Computed values

A surface Ta atom (bonded to 5 N, and to I of the adsorbate; 0.6 Å below the adsorbate-free surface's top heavy atom; one of 2 alike) beside reacted HI (split into I (on Ta) and H (on Ta)) on bare cubic TaN(100), distorted (coverage 0.65 per nm²) was studied in r2SCAN+rVV10 (remark: the thin slab distorts; the surface is metastable, as it has a lower form; other products may be lower), where its shortest bond length Ta-N equals 2.17 Å, its longest bond length Ta-N equals 2.38 Å and its bond length Ta-I (to the adsorbate) equals 2.97 Å.